Computed values

Q: What does the study of a defect (r2SCAN, against HSE06's band edges) give for the point defect Ni_Si in monoclinic Mg2Si2As3P (space group C2, #5)?
A: The mid-gap defect formation energy in the most favourable chemical-potential limit is 2.18 eV and the mid-gap defect formation energy minimised over sites and allowed chemical potentials is 2.18 eV.

Task: estimate the the study of a defect (r2SCAN, against HSE06's band edges) result for interstitial N in CaF2 (space group Pnma).
Answer: mid-gap defect formation energy in the most favourable chemical-potential limit 7.77 eV and interstitial E_f at E_F = E_g/2 (elemental chemical potential) 6.74 eV